Simulation summary

## orthorhombic niobium tungsten molybdenum sulfide NbWMo2S8 [Pmm2, orthorhombic], neutral antisite sulfur on the molybdenum sublattice (SMo) (site 1 of 2), 24-atom host supercell, chemical potentials taken from the elemental phases
revTPSS results
remark: doubtful: it includes the strain energy of another functional's geometry
formation energy: 5.92 eV

## NaLiNb2O6 [R3], neutral Li-on-Nb antisite (site 1 of 2), 40-atom cell, from the pure elements
DFT (LDA) results
formation energy: 12.59 eV

## monoclinic sodium lithium cadmium bromide Na3Li3CdBr8 [C2/m, monoclinic], neutral antisite cadmium on the sodium sublattice (CdNa) (site 1 of 2), 30-atom host supercell, chemical potentials taken from the elemental phases
PBEsol+D3(BJ) results
formation energy: 3.76 eV

## monoclinic indium gallium aluminum oxide InGa2AlO6 [Cm, monoclinic], neutral oxygen-site vacancy (VO) (next to 2 Al), 30-atom host supercell, chemical potentials taken from the elemental phases
MACE-MPA-0 (machine-learned potential) results
formation energy: 5.90 eV

## hexagonal tungsten silicide, neutral oxygen interstitial (O(i)), 27-atom cell, W-rich growth conditions
DFT-PBE results
remark: doubtful: it includes the strain energy of another functional's geometry
formation energy: 1.66 eV

## orthorhombic sodium strontium cadmium antimonide Na2SrCdSb2 [Pmc2_1, orthorhombic], neutral antisite cadmium on the strontium sublattice (CdSr), 24-atom host supercell, chemical potentials taken from the elemental phases
DFT (r2SCAN) results
formation energy: 2.70 eV

## cooperite (platinous sulfide), neutral copper interstitial (Cu(i)), (001) biaxial strain ε = -1%, 32-atom cell, Pt-rich limit
DFT-PBE results
remark: doubtful: it includes the strain energy of another functional's geometry
formation energy: 1.96 eV

## GeSi11 [P-4m2], neutral Ge vacancy, 48-atom cell, Si-rich
DFT-PBEsol results
remark: doubtful: it includes the strain energy of another functional's geometry
formation energy: 3.75 eV